Calculations on Zn2SnO4 (P4122) with Ti on 3.12% of the Zn sites (7.7×10²⁰ cm⁻³) (periodic array of neutral dopants, site beside 6 O, at the undoped r2SCAN lattice, no spin-orbit coupling) with TASK on r2SCAN geometries (remark: not checked against measurements) yield a proportion of the CBM wavefunction residing on Ti of 6.9 % and a minority-minus-majority spin splitting of the conduction band minimum (CBM) of 0.032 eV.